Simulation summary

Compound, Symmetry, Functional, Largest atomic moment [μB], Magnetisation [T], Size of the spin polarisation at Fermi level [%], Lead of parallel spins over the best other order [meV per magnetic atom]
Co2WGa, No. 225, r²SCAN, 1.36, 0.69, 91, 93